Computed values

Boltzmann equation in r²SCAN predicts that monoclinic Dy3GaTe2 (#12) (temperature: 300) has a mean width of the phonons, as a share of their frequency, in r2SCAN at 300 K of 0.7 % and a share of the lattice thermal conductivity that is tunnelling between modes at 300 K by the Boltzmann equation in r2SCAN of 3.00 %.
Boltzmann equation in r²SCAN predicts that spinel MnSc2S4 has a mean width of the phonons, as a share of their frequency, in r2SCAN at 300 K of 1.3 %.
Boltzmann equation in r²SCAN gives tetragonal BeZnPb2As4 (#82) a mean width of the phonons, as a share of their frequency, in r2SCAN at 300 K of 0.6 %.
Boltzmann equation in r²SCAN predicts that orthorhombic barium metasilicate has a mean width of the phonons, as a share of their frequency, in r2SCAN at 300 K of 8.9 %.
Boltzmann equation in r²SCAN gives rhombohedral AgHg6F12 (#148) a mean width of the phonons, as a share of their frequency, in r2SCAN at 300 K of 18.6 %.
Boltzmann equation in r²SCAN gives tetragonal thallium gallium telluride (TlGaTe2) (#140) a mean width of the phonons, as a share of their frequency, in r2SCAN at 300 K of 17.3 %.
Boltzmann equation in r²SCAN predicts that orthorhombic Ag2GeTeS2 (#44) has a mean width of the phonons, as a share of their frequency, in r2SCAN at 300 K of 10.3 %.
Boltzmann equation in r²SCAN gives orthorhombic MnIrO4 (#65) (temperature: 300) a mean width of the phonons, as a share of their frequency, in r2SCAN at 300 K of 0.9 % and a share of the lattice thermal conductivity that is tunnelling between modes in r2SCAN at 300 K of 0.40 %.